Simulation summary

Crystal & Space group & Theory & Calculated density [g/cm3] & Energy relative to competing phases [meV atom⁻¹] & Atomisation energy per atom [eV/atom] \\
\hline
monoclinic IBrCl & P2$_{1}$/c & r2SCAN+rVV10 & 4.06 & 48 & 1.56 \\